Task: estimate the r²SCAN result for an O atom (bonded to 3 In and 1 Ga; to 2 In and 1 Ga without the defect; 3.19 Å from the defect) at an O vacancy with one H 2.6 Å away (charge -1; as H on metal; the missing O was bonded to 3 In; the metals nearest to the vacant site are In at 1.9 Å, In at 2.2 Å, In at 2.3 Å, In at 2.9 Å and Zn at 3.2 Å) in amorphous In-Ga-Zn oxide (In:Ga:Zn = 10:1:1) (remark: not checked against measurements; a learned potential made the glass; it may ionize in a larger cell; metals trap two of the electrons, and in HSE06 such forms are almost never as stable as charge +1; without the cell's charged background, about 0.2 eV higher per unit of positive charge; with the core hole its sign may differ).
Answer: initial-state O 1s core-level binding energy shift relative to the O average in the defect-free film 0.43 eV and defect-induced initial-state shift in the O 1s binding energy of the same atom 0.18 eV

Q: What does r2SCAN ΔSCF on r2SCAN+rVV10 geometries give for a surface O atom (bonded to Ti, and to Ti of the adsorbate; 0.1 Å below the adsorbate-free surface's top heavy atom) beside the adsorbed product of the step O-TiI3* + H2O → O-TiI2(OH)* + HI (earlier: TiI4 binds at O-H and loses I as HI) on OH-terminated anatase TiO2(001) (4.7 terminal OH nm⁻²) (at a coverage of 0.78/nm²) (remark: its lab check passed, but had no case like this; the real surface's full reconstruction is left out; the product may have lower forms)?
A: The EB(O 1s) (adsorbate-free surface E_vac = 0, calibrated to one experimental line) is 535.97 eV, the ΔBE(O 1s) vs. the substrate peak is 0.32 eV, the O 1s XPS shift due to initial-state effects, measured from the substrate's own peak is 0.14 eV and the core-hole screening contribution to the O 1s BE shift relative to the substrate signal is 0.18 eV.

Q: What does PW6B95-D3(BJ)//ωB97X-D3(BJ) give for the homogeneous gas-phase protolytic reaction between Ga(C2H5)(CH3O)2 and CH3OH producing Ga(CH3O)3 and C2H6?
A: The 298 K reaction enthalpy is -57.8 kJ mol⁻¹.

Task: estimate the HISS result for O-vacancy defect near the interface between SiO2 and Si(110) (3.4 Å deep in the a-SiO2 layer measured from interface 2, bonded to 2 Si) (remark: one site in one model; a metastable level in HSE06; the carrier is trapped on other atoms nearby; its rebonding leaves an atom further out short of a bond; the same calculation in HSE06 missed its lab check).
Answer: Fermi energy relative to the Si VBM at which charge states +2 and +1 are equally stable 0.53 eV

Task: estimate the HSE06 on r2SCAN geometries result for an In atom (bonded to 4 O at 2.04 to 2.12 Å) in amorphous oxide with a metal composition of In:Ga:Zn = 3:2:1 (non-defective cell, melt-quench realization 5) (remark: such values missed their lab check, which had only other elements; a learned potential made the glass).
Answer: ¹¹⁵In quadrupole coupling C_Q (eQV_zz/h) -257 MHz

Task: estimate the optB88-vdW//rev-vdW-DF2 result for the reaction Mo(CH2CHCH2)Cp(CO)2* → MoCp(CO)2* + CH2CHCH2* on Mo(110) precovered with 11.4 O per nm² (1.75 nm² of surface per periodic cell) (remark: the same calculation in rev-vdW-DF2 missed its lab check on clean surfaces' barriers; the layer rearranges into a higher form than its reference, and a lower one may exist; the layer has a lower arrangement that the search missed).
Answer: barrier height from the adsorbed reactant to the transition state 0.24 eV

Q: What does HSE06 give for a defect pair of substitutional Al on the Zr site and substitutional N on the O site (Al_Zr–N_O) in monoclinic ZrO2 [P21/c] (charge +1, spin 1/2, on the O site with 3 Zr at a mean 2.09 Å, about C1 symmetry, nucleus: O with 3 Zr at 2.03 to 2.19 Å, 2.84 Å from the atom with the most spin) (remark: this charge is never the stable one)?
A: The p contribution to the site's PAW-sphere spin magnetisation is 0.014 electrons.

Q: What does r²SCAN give for an O atom (bonded to 4 Zn; 3.28 Å from the defect) at an O vacancy holding one H (charge +1; as H on metal; the missing O was bonded to 1 Ga and 3 Zn; nearest metals Ga at 1.9 Å, Zn at 2.1 Å, Zn at 2.7 Å, Ga at 2.8 Å and Zn at 3.1 Å) in a-Ga-Zn-O (cation ratio Ga:Zn = 1:1) (remark: not checked against measurements; a learned potential made the glass; without the cell's charged background, about 0.2 eV higher per unit of positive charge; with the core hole its sign may differ)?
A: The initial-state O 1s core-level binding energy shift relative to the O average in the defect-free film is -0.61 eV and the defect-induced initial-state shift in the O 1s binding energy of the same atom is -0.29 eV.